DFT results

1. rutile germanium dioxide (#136), Ni substitutional on Ge: HSE06 hybrid DFT (remark: this method missed its lab check on levels) zero-phonon line energy E_ZPL for capture of a hole by the defect with charge -2 2.19 eV, reorganization energy for hole capture by the q = -2 defect 1.06 eV, mean phonon energy of the q → q + 1 hole-capture transition with q = -2 77 meV, lower bound on the electron–phonon coupling strength (Huang–Rhys S) for hole capture at defect charge -2 13.9, classical barrier for nonradiative hole capture in charge state -2 0.30 eV, luminescence band maximum for radiative capture of a hole by the defect with charge -2 1.13 eV
2. AlGa3P4 (#215), B substitutional on P, chemically ordered alloy: r2SCAN with HSE06 band edges zero-phonon line for electron capture in charge state -1 1.42 eV, lattice relaxation energy for electron capture by the -1 charge state 0.26 eV, ⟨ħω⟩ (e⁻ capture, initial q = -1) 49 meV, HR factor S, lower limit (e⁻ capture, charge state -1) 5.3, classical electron capture barrier ΔEb (initial charge -1) 1.31 eV, free-to-bound emission linewidth at room temperature (electron capture in charge state -1) 0.31 eV